Computed values

When LuSc3Ga2Al2O12 (space group R3) (ε = +2.4% along [0001], all other strain components zero) is calculated with SevenNet-0 (machine-learned potential) (remark: without LO-TO splitting), the highest optical phonon frequency at Γ is 679 cm⁻¹.

We ran rev-vdW-DF2 on a 2D sheet of PbO (uniaxial strain of +1% parallel to the shortest primitive vector) (remark: without LO-TO splitting) and found that its highest optical phonon frequency at Γ is 488 cm⁻¹.